First-principles data

Compound, Space group, Method, Remark, Result
Sc4AsTe3, #139, r2SCAN, -, unscreened Drude plasma frequency ħω_p 3.93 eV; lowest unscreened intraband plasma energy over electric-field directions 1.96 eV; lowest plasmon energy 16.67 eV; absorptance averaged over the solar spectrum in the opaque limit 58 %; light transmittance τv of a 10 nm layer 58 %; spectral extent of optical hyperbolicity 0.08 eV
intermetallic TaRu4Ga3, #139, r2SCAN, -, modulus of elasticity in shear 119 GPa; tensile modulus 306 GPa; Poisson's ratio (μ) 0.29; volumetric mass density 11.8 g/cc; inverse volume compressibility 244 GPa; universal anisotropy index A^U 0.01
Ba3SeF3, #148, r²SCAN+rVV10, -, me* (∥ ab) 1.4 m0; electron effective mass along the c axis 0.92 m0
C8H12CdN6S4, #14, r²SCAN+rVV10, -, atomic volume 11.9 Å³/atom
Sb4Se3, #166, r²SCAN+rVV10, "metallic, and in good metals electrons carry most of the heat", bulk-to-shear modulus ratio 1.70; longitudinal speed of sound 3.24 km/s; transverse speed of sound 1.86 km/s; Debye velocity 2.07 km/s; Debye characteristic temperature 202 K; amorphous limit of the lattice thermal conductivity 0.42 W m-1 K-1
NdNiIn4, Cmcm, r2SCAN, "metallic, and in good metals electrons carry most of the heat", bulk-to-shear modulus ratio 2.11; longitudinal speed of sound 3.86 km/s; transverse speed of sound 2.08 km/s; Debye velocity 2.32 km/s; Debye characteristic temperature 245 K; amorphous limit of the lattice thermal conductivity 0.56 W m-1 K-1
intermetallic MnIr6Ga5, #71, r2SCAN, -, average Bader volume of Mn 9.3 Å3; average Bader volume of Ir 18.0 Å3; average Bader volume of Ga 9.7 Å3
Mg2FeNb2O8, C2/c, r²SCAN+U, -, electron effective mass for density of states calculations 4.7 m0; effective density of states for electrons at T = 300 K 2.5e+20 cm⁻³; energy of the next same-spin conduction band above the lowest conduction band 0.00 eV; energy offset to the CBM of the other spin channel 0.17 eV; valence-band hole effective mass 28 m0; mdh* 9.9 m0
CuAl3P2Se2, #115, r2SCAN, -, modulus of elasticity in shear 39.3 GPa; tensile modulus 102 GPa; Poisson's ratio (μ) 0.29; volumetric mass density 3.59 g/cc; inverse volume compressibility 81.0 GPa; universal anisotropy index A^U 0.56
Sr2Ni4GaGe3 (strontium nickel gallium germanide), #115, r2SCAN, -, CIE L* 80; CIE a* 1; CIE b* 15; chroma (C*ab) 15
Pd3Cu2As (palladium copper arsenide), #65, r2SCAN, -, C_abs/V of a small sphere in water (400–700 nm) 18 μm²/μm³; C_abs/V of a small sphere in water (700–1350 nm) 4.6 μm²/μm³
Zr2As5, Cmcm, r²SCAN+rVV10, -, interband contribution to ε2 at 0.5 eV 102; interband contribution to ε2 at 0.75 eV 42; interband contribution to ε2 at 1 eV 22; interband contribution to ε2 at 1.25 eV 17; interband contribution to ε2 at 1.5 eV 13; interband contribution to ε2 at 2 eV 18